Compound; Space group; Method; Average volume per atom [Å^3/atom]
CaCdZn2O4; I-42m; r2SCAN; 14.1